a Si dangling-bond site backed by three N and substituted with P, near the interface of Si3N4 on the polar orientations of Al0.25Ga0.75N (5.1 Å from the N-face Al0.25Ga0.75N (000-1) interface (interface 2) into the amorphous Si3N4) was studied in HISS (remark: one site in one model; the defect moves or rebonds away from this site; the same calculation in HSE06 missed its lab check), where its (+2/0) charge transition level above the VBM of Al0.25Ga0.75N equals 1.70 eV.